Computed values

1. ordered Hf0.5Zr0.5O2 [Pc], complex of substitutional tungsten on the hafnium site and substitutional magnesium on the hafnium site, polar orthorhombic phase, Hf and Zr in alternate (001) planes, charge -2, spin 1, about C1 symmetry, nucleus: Zr with 7 O at 2.07 to 2.31 Å, 3.4 Å from the atom with the most spin: PBEsol on HSE06 geometries (remark: not checked against measurements) e²qQ/h (⁹¹Zr) -20.2 MHz
2. monoclinic ZrO2 [P2_1/c], complex of a missing oxygen atom and substitutional yttrium on the zirconium site, charge 0, spin 1/2, on the O site with 3 Zr at a mean 2.09 Å, about C1 symmetry, nucleus: Zr with 7 O at 2.06 to 2.27 Å, 3.4 Å from the atom with the most spin: hybrid DFT (HSE06) (remark: not checked against measurements) e²qQ/h (⁹¹Zr) -27.1 MHz, EFG asymmetry (V_xx − V_yy)/V_zz 0.34